Calculated properties

## InNb₂C MAX phase
PBEsol results
near-Fermi-level density of states (DOS, window half-width ≈ 0.2 eV): 0.442 states/eV per atom

## MgCd2SSe2 (space group Cm)
PET-OMat-S+D3(BJ) (machine-learned potential) results
bulk modulus B0: 52 GPa

## Cu₂BeGeS₄ (space group C2, no. 5)
PBEsol results
remark: doubtful: it relaxed to a cell whose proportions differ from the given one's by over 8%
atomic volume: 16.8 Å^3/atom

## MoSiC2 (space group P-4m2), at 7.5 GPa
SevenNet-0 (machine-learned potential) results
minimum optical phonon frequency ω_min at the Γ point (imaginary modes negative): 156.5 cm-1

## Pd₅Hf (space group Cmmm, no. 65)
r2SCAN results
theoretical density: 12.64 g/cm3
nearest-neighbor distance averaged over all atoms: 2.774 Å
a-axis lattice constant: 3.991 Å
length of lattice vector b: 11.72 Å
c: 3.992 Å
mean bond length between the Pd site and its 12 nearest neighbours: 2.804 Å

## Ni₅Fe₃ (space group P4/mmm, no. 123)
LDA results
near-Fermi-level density of states (DOS, window half-width ≈ 0.2 eV): 0.832 states/eV per atom
spin polarisation in the vicinity of the Fermi level: -49.44 %
largest local magnetic moment (spin contribution): 2.543 μ_B

## Pd10InHgSe2 (space group I4/mmm)
PET-MAD-S 1.6 (machine-learned potential) results
atomic volume: 16.6 Å^3/atom

## P (space group R3̄m, no. 166)
SCAN+rVV10 results
calculated E_gap: 2.61 eV
experiment: P (black phosphorus): band gap 0.3 eV (multilayer)